Computed values

MnPdCo2 [P4mm], +1.5% uniaxial strain along [001] by DFT (PBE) => total magnetic moment per atom 1.73 μB/atom
iron cobalt nickel boride FeCo$_{2}$NiB$_{4}$ [Pm] by DFT (PBE) => total magnetic moment per atom 0.03 μB/atom
B2 NiMn [Pm-3m] by DFT (PBE) => total magnetic moment per atom 2.26 μB/atom
LuCr3B4O12 [R32] by r2SCAN meta-GGA => total magnetic moment per atom 0.45 μB/atom